compound; symmetry; method; DOS effective mass of electrons m_de [m0]; smallest principal value of the conduction-band effective mass tensor [m0]; effective electron mass m_n* in the direction of largest mass [m0]; energy separation to the next conduction band at the CBM [eV]; valence-band DOS effective mass [m0]; m_h* along the lightest direction [m0]
nordenskiöldine (CaSnB2O6); -; r²SCAN+rVV10; 0.72; 0.58; 1.25; 2.72; 9.55; 2.42
Ga2I3; P2_1/c; r²SCAN+rVV10; 4.82; 2.17; 2.79; 0.00; 2.23; 0.83